DFT-r2SCAN predicts that CsFe2F5 (space group No. 15) has a maximum atom-resolved spin moment of 3.710 Bohr magnetons.